PET-OMAD-S (machine-learned potential) predicts that Ag3CuIn in #62 has a ΔH_f of 0.0 eV/atom.

r²SCAN gives Ni substituting for Rh (site 1 of 3) in Sr2LaRh4Sb3 in C222 (1 in 12) an electronic DOS in a window of about ±0.4 eV centered on the Fermi energy of 0.571 states/eV per atom.

r²SCAN gives Ta_{i}^{0} in Ta2O5 in #65 (Ta-rich case, periodic cell with 28 atoms) a ΔE_f of 3.1 eV.

WC predicts that Rh4Pt5Zn in #123 (remark: doubtful: it includes the strain energy of another functional's geometry) has a ΔH_f of -0.1 eV/atom.